Calculated properties

compound & space group & system & method & density of states within about 0.2 eV of the Fermi energy [states/eV per atom] \\
\hline
(010)-oriented monoclinic Zr$_{2}$Ti$_{3}$Ge$_{4}$ surface & P2$_{1}$/c & thickness t = 3.4 Å & r2SCAN+D3(BJ)-ATM & 1.049 \\